## Ac3BC2N(011) surface (P2/m)
DFT (r2SCAN) results
surface energy per unit area: 0.85 J m⁻²

## Zn4AsS2Cl(103) surface (I-4)
DFT (r2SCAN) results
surface energy per unit area: 0.51 J m⁻²